indium mononitride, -0.8% [112̄0] uniaxial strain; PBE0; calculated smallest direct gap: 1.352 eV; energy relative to the unstrained cell: 0.647 meV/atom; uniaxial stress, positive in tension: -1.400 GPa; vs measured: unstrained InN (P63mc): band gap = 0.7 eV (approximate)
Ir₄Cu₅Pd (P2/m); GGA-PBEsol; bulk modulus: 243 GPa